With MEAM (force field), we obtain for Cu3Pt2 in P4_2/m an elastic constant C44 of 65.34 GPa, a ν_H of 0.373, a longitudinal wave velocity of the polycrystalline aggregate of 4.041 km s⁻¹, a transverse wave speed c_T in a polycrystalline solid of 1.819 km s⁻¹ and a Debye temperature from elastic constants of 258.3 K.

With MACE-MPA-0 (machine-learned potential), we obtain for GaNaTe2 in I-42d an elastic constant C44 of 11.66 GPa, a ν_H of 0.339, a longitudinal wave velocity of the polycrystalline aggregate of 2.669 km s⁻¹, a transverse wave speed c_T in a polycrystalline solid of 1.317 km s⁻¹ and a Debye temperature from elastic constants of 135.2 K.

Calculations on Fe4Co3 in R-3m with MEAM (force field) yield an elastic constant C44 of 69.84 GPa, a ν_H of 0.326, a longitudinal wave velocity of the polycrystalline aggregate of 6.220 km s⁻¹, a transverse wave speed c_T in a polycrystalline solid of 3.160 km s⁻¹ and a Debye temperature from elastic constants of 465.4 K.

Calculations on CoRu4Mo in P-6m2 with PET-OMat-S (machine-learned potential) yield an elastic constant C44 of 123.0 GPa, a ν_H of 0.285, a longitudinal wave velocity of the polycrystalline aggregate of 6.135 km s⁻¹, a transverse wave speed c_T in a polycrystalline solid of 3.365 km s⁻¹ and a Debye temperature from elastic constants of 467.2 K.

With SevenNet-l3i5 (machine-learned potential), we obtain for Al3Ga2N4P in I-4m2 (remark: doubtful: it relaxed to a cell whose proportions differ from the given one's by over 8%) an elastic constant C44 of 65.58 GPa, a ν_H of 0.317 and a H_V (empirical estimate) of 9.055 GPa.

With MACE-MPA-0 (machine-learned potential), we obtain for NbLiSe3 in R-3 an elastic constant C44 of 13.10 GPa, a highest Γ-point phonon frequency of the simulation cell of 298.9 cm^-1, a ν_H of 0.280, a longitudinal wave velocity of the polycrystalline aggregate of 2.807 km s⁻¹, a transverse wave speed c_T in a polycrystalline solid of 1.552 km s⁻¹ and a Debye temperature from elastic constants of 182.2 K.

With DFT-PBEsol, we obtain for AgCuF6 in R-3 an elastic constant C44 of 33.44 GPa, a largest atomic spin magnetic moment of 0.612 μB, a ν_H of 0.149, a longitudinal wave velocity of the polycrystalline aggregate of 3.543 km s⁻¹, a transverse wave speed c_T in a polycrystalline solid of 2.275 km s⁻¹ and a Debye temperature from elastic constants of 313.0 K.

With EAM (force field), we obtain for CuPt14Ta in P4/mmm an elastic constant C44 of 82.66 GPa and a ν_H of 0.393.

With PET-OMat-S+D3(BJ) (machine-learned potential), we obtain for InAgSiSe4 in I-4 an elastic constant C44 of 27.19 GPa and a ν_H of 0.273.

Calculations on Al2S3 in I41md with SevenNet-0 (machine-learned potential) yield an elastic constant C44 of 16.89 GPa, a ν_H of 0.266, a longitudinal wave velocity of the polycrystalline aggregate of 4.978 km s⁻¹, a transverse wave speed c_T in a polycrystalline solid of 2.810 km s⁻¹ and a Debye temperature from elastic constants of 319.3 K.

With PET-OMat-S (machine-learned potential), we obtain for Al3AgMn2 in P4/mmm an elastic constant C44 of 62.45 GPa, a ν_H of 0.277, a longitudinal wave velocity of the polycrystalline aggregate of 5.927 km s⁻¹, a transverse wave speed c_T in a polycrystalline solid of 3.294 km s⁻¹ and a Debye temperature from elastic constants of 449.9 K.

With PET-OMat-S (machine-learned potential), we obtain for Ni13Ti3 in P-6m2 an elastic constant C44 of 70.89 GPa and a ν_H of 0.314.

Calculations on HfY2N3 in I4/mmm with PET-OMAD-S (machine-learned potential) yield an elastic constant C44 of 137.2 GPa, a ν_H of 0.213, a longitudinal wave velocity of the polycrystalline aggregate of 6.874 km s⁻¹, a transverse wave speed c_T in a polycrystalline solid of 4.152 km s⁻¹ and a Debye temperature from elastic constants of 578.9 K.

With DFT-r2SCAN, we obtain for LuLiSe2 in R-3m an elastic constant C44 of 20.98 GPa, a ν_H of 0.234, a longitudinal wave velocity of the polycrystalline aggregate of 3.682 km s⁻¹, a transverse wave speed c_T in a polycrystalline solid of 2.169 km s⁻¹ and a Debye temperature from elastic constants of 254.8 K.

Calculations on InTi2S in R-3m with MACE-MPA-0 (machine-learned potential) yield an elastic constant C44 of 41.57 GPa and a ν_H of 0.311.

Calculations on AlCu3Ti2 in P6_3/mmc with EAM (force field) yield an elastic constant C44 of 20.78 GPa, a ν_H of 0.362, a longitudinal wave velocity of the polycrystalline aggregate of 4.973 km s⁻¹, a transverse wave speed c_T in a polycrystalline solid of 2.315 km s⁻¹ and a Debye temperature from elastic constants of 319.1 K.

Calculations on Al4GaPt in I4_1/amd with PET-OMat-S (machine-learned potential) yield an elastic constant C44 of 60.55 GPa, a ν_H of 0.259, a longitudinal wave velocity of the polycrystalline aggregate of 5.221 km s⁻¹, a transverse wave speed c_T in a polycrystalline solid of 2.977 km s⁻¹ and a Debye temperature from elastic constants of 376.3 K.

With PET-OMAD-S+D3(BJ) (machine-learned potential), we obtain for KNa2Au3As2 in R-3m an elastic constant C44 of 18.39 GPa, a ν_H of 0.307, a longitudinal wave velocity of the polycrystalline aggregate of 2.892 km s⁻¹, a transverse wave speed c_T in a polycrystalline solid of 1.526 km s⁻¹ and a Debye temperature from elastic constants of 181.7 K.

Calculations on SnZr4C2Sb in P-6m2 with PET-OMat-S (machine-learned potential) yield an elastic constant C44 of 83.92 GPa, a ν_H of 0.269, a longitudinal wave velocity of the polycrystalline aggregate of 5.525 km s⁻¹, a transverse wave speed c_T in a polycrystalline solid of 3.105 km s⁻¹ and a Debye temperature from elastic constants of 391.5 K.

Calculations on ordered Ga0.6Al0.4As0.4Sb0.6 in I-4m2 with MACE-MPA-0 (machine-learned potential) yield an elastic constant C44 of 38.34 GPa, a ν_H of 0.282, a H_V (empirical estimate) of 4.170 GPa, a longitudinal wave velocity of the polycrystalline aggregate of 4.370 km s⁻¹, a transverse wave speed c_T in a polycrystalline solid of 2.410 km s⁻¹ and a Debye temperature from elastic constants of 265.9 K.

Calculations on GaAg3Sr in I4mm with MACE-MPA-0 (machine-learned potential) (remark: doubtful: it relaxed to a cell whose proportions differ from the given one's by over 8%) yield an elastic constant C44 of 14.47 GPa, a ν_H of 0.391, a longitudinal wave velocity of the polycrystalline aggregate of 2.959 km s⁻¹, a transverse wave speed c_T in a polycrystalline solid of 1.251 km s⁻¹ and a Debye temperature from elastic constants of 146.9 K.

Calculations on Ni6VGe6 in P6/mmm with PET-OMat-S (machine-learned potential) yield an elastic constant C44 of 64.33 GPa, a ν_H of 0.330, a longitudinal wave velocity of the polycrystalline aggregate of 5.192 km s⁻¹, a transverse wave speed c_T in a polycrystalline solid of 2.615 km s⁻¹ and a Debye temperature from elastic constants of 369.5 K.

With MACE-MPA-0 (machine-learned potential), we obtain for Ti3Si5C8 in P3m1 an elastic constant C44 of 73.82 GPa and a ν_H of 0.295.

With PET-OMat-S (machine-learned potential), we obtain for AuNi2Zr2 in P4/mbm an elastic constant C44 of 63.65 GPa, a highest Γ-point phonon frequency of the simulation cell of 253.7 cm^-1, a ν_H of 0.334, a longitudinal wave velocity of the polycrystalline aggregate of 4.692 km s⁻¹, a transverse wave speed c_T in a polycrystalline solid of 2.341 km s⁻¹ and a Debye temperature from elastic constants of 307.1 K.

Calculations on InZrSc in P6_3/mmc with PET-OMat-S (machine-learned potential) yield an elastic constant C44 of 40.70 GPa, a ν_H of 0.290, a longitudinal wave velocity of the polycrystalline aggregate of 4.478 km s⁻¹, a transverse wave speed c_T in a polycrystalline solid of 2.435 km s⁻¹ and a Debye temperature from elastic constants of 285.7 K.

With MEAM (force field), we obtain for Co8Ti in I4/mmm an elastic constant C44 of 106.6 GPa, a ν_H of 0.369, a longitudinal wave velocity of the polycrystalline aggregate of 5.628 km s⁻¹, a transverse wave speed c_T in a polycrystalline solid of 2.562 km s⁻¹ and a Debye temperature from elastic constants of 382.8 K.

With MACE-MPA-0 (machine-learned potential), we obtain for Rh2LaO6 in P-31m an elastic constant C44 of 45.62 GPa, a highest Γ-point phonon frequency of the simulation cell of 607.9 cm^-1, a ν_H of 0.349, a longitudinal wave velocity of the polycrystalline aggregate of 5.683 km s⁻¹, a transverse wave speed c_T in a polycrystalline solid of 2.735 km s⁻¹ and a Debye temperature from elastic constants of 383.0 K.

Calculations on Cu2Ag3 in P4/mmm with PET-OMat-S (machine-learned potential) yield an elastic constant C44 of 46.81 GPa, a ν_H of 0.390, a longitudinal wave velocity of the polycrystalline aggregate of 3.721 km s⁻¹, a transverse wave speed c_T in a polycrystalline solid of 1.581 km s⁻¹ and a Debye temperature from elastic constants of 213.8 K.

With PET-OMat-S (machine-learned potential), we obtain for Ca2BaBr6 in P-31m an elastic constant C44 of 9.96 GPa, a ν_H of 0.336, a longitudinal wave velocity of the polycrystalline aggregate of 2.918 km s⁻¹, a transverse wave speed c_T in a polycrystalline solid of 1.450 km s⁻¹ and a Debye temperature from elastic constants of 143.9 K.

Calculations on Ni2RhFe in P4/mmm with PET-OMat-S (machine-learned potential) yield an elastic constant C44 of 127.6 GPa and a ν_H of 0.280.

With MACE-MPA-0 (machine-learned potential), we obtain for PtCoFe in I4mm an elastic constant C44 of 105.9 GPa, a ν_H of 0.315, a longitudinal wave velocity of the polycrystalline aggregate of 4.849 km s⁻¹, a transverse wave speed c_T in a polycrystalline solid of 2.519 km s⁻¹ and a Debye temperature from elastic constants of 355.8 K.

Calculations on Mn3Ge in R-3m with DFT-PBEsol yield an elastic constant C44 of 140.8 GPa, a largest atomic spin magnetic moment of 1.684 μB, a ν_H of 0.354, a longitudinal wave velocity of the polycrystalline aggregate of 6.025 km s⁻¹, a transverse wave speed c_T in a polycrystalline solid of 2.865 km s⁻¹ and a Debye temperature from elastic constants of 423.9 K. Experimentally, Mn3Ge (D0_19, P63/mmc) has an ordered moment of 2.4 μB (for Mn, 77 K, composition Mn3.4Ge).